Computed values

a-InGaZnO₄ obtained at a quenching rate of 3 K ps⁻¹, H atom (neighbours In at 1.90 Å (which has 5 O), Zn at 1.92 Å (4 O); nearest O at 2.67 and 2.79 Å) at interstitial H (charge -1; as H on metal; nearest metals In at 1.9 Å, Zn at 1.9 Å, Zn at 2.5 Å, In at 3.2 Å and In at 3.3 Å) by r²SCAN (remark: such values missed their lab check, which had only other elements; a learned potential made the glass; usually not the lowest form at this charge; includes a lasting rearrangement of the glass) => ²H QCC (C_Q) 0.045 MHz, quadrupolar asymmetry 0.25
amorphous phase of In-Ga-Zn-O with 2:1:2 cation stoichiometry, H atom (neighbours Ga at 1.66 Å (which has 3 O), Zn at 1.72 Å (3 O); nearest O at 2.72 and 2.77 Å) at an O vacancy holding one H (charge +1; as H on metal; the missing O was bonded to 1 In, 1 Ga and 1 Zn; nearest metals Ga at 1.6 Å, Zn at 2.0 Å, In at 2.4 Å, Zn at 3.5 Å and Zn at 3.7 Å) by r²SCAN (remark: such values missed their lab check, which had only other elements; a learned potential made the glass) => ²H QCC (C_Q) 0.068 MHz, quadrupolar asymmetry 0.32
amorphous phase of In-Ga-Zn-O with 4:2:3 cation stoichiometry, H atom (neighbours Zn at 1.63 Å (which has 3 O), In at 1.92 Å (5 O), In at 2.40 Å (5 O); nearest O at 2.30 and 2.65 Å) at interstitial H (charge -1; as H on metal; nearest metals Zn at 1.6 Å, In at 1.9 Å, In at 2.4 Å, In at 3.1 Å and In at 3.2 Å) by r²SCAN (remark: such values missed their lab check, which had only other elements; a learned potential made the glass; usually not the lowest form at this charge; includes a lasting rearrangement of the glass) => ²H QCC (C_Q) 0.074 MHz, quadrupolar asymmetry 0.30
amorphous In-Ga-Zn oxide (In:Ga:Zn = 2:1:1), H atom (of a hydroxyl; nearest O at 0.978 and 2.18 Å; its O has Zn at 2.06 Å (which has 4 O), In at 2.23 Å (5 O), In at 2.42 Å (6 O)) at interstitial H (charge +1; as a hydroxyl; nearest metals Zn at 2.5 Å, In at 2.7 Å, In at 2.8 Å, In at 3.2 Å and In at 3.2 Å) by r²SCAN (remark: such values missed their lab check, which had only other elements; a learned potential made the glass) => ²H QCC (C_Q) 0.259 MHz, quadrupolar asymmetry 0.04